r2SCAN gives a near-interface H interstitial at Al2O3 on GaN(0001) (a-Al2O3/GaN(0001) (Ga face) interface 1, 5.1 Å into the a-Al2O3, 1 O bonded at q = +1, 1 Al bonded at q = -1) (remark: one site in one model; one charge is only metastable; includes a wider rearrangement of the stack; the same calculation in HSE06 missed its lab check) an ε(+1/-1) − E_VBM, GaN of 2.50 eV.
HISS gives an O vacancy near the interface of SiO2 on the polar faces of GaN (4.1 Å into the amorphous SiO2 from interface 2, the N face, (000-1), of GaN against SiO2, at a site bonded to 2 Si) (remark: one site in one model; the same calculation in HSE06 missed its lab check) an ε(+2/0) − E_VBM, GaN of 1.39 eV.